Simulation summary

BEEF-vdW gives HfZrTaCu in I4/mmm (remark: doubtful: the cell and its end members may not have kept one structure) an excess enthalpy over a mechanical mixture of P4/mmm HfZr$_2$Cu and P4/mmm HfTa$_2$Cu of 30.79 meV per atom.